Calculated properties

According to vdW-DF2, a (010) slab of titanium niobium silicide (TiNbSi₂) [Immm, No. 71] (6.7 Å thick) has a work function of 3.74 eV.

At the PBEsol+D3(BJ) level, In substituting for Ga (In(Ga)) (site 1 of 4) in ordered GaTe₀.₂₅Se₀.₅S₀.₂₅ [P3m1, No. 156] (1 in every 16 substituted) (remark: doubtful: it includes the strain energy of another functional's geometry) shows a substitution energy of 0.47 eV.

At the DFT-r2SCAN level, potassium silver indium selenide (KAgIn₂Se₄) [I4̄, No. 82] (remark: doubtful: it includes the strain energy of another functional's geometry) shows a formation energy of -0.74 eV per atom.

At the MACE-MPA-0+D3(BJ) (machine-learned potential) level, monoclinic GaAlO₃ [C2/m, No. 12] shows a formation energy of -2.64 eV per atom.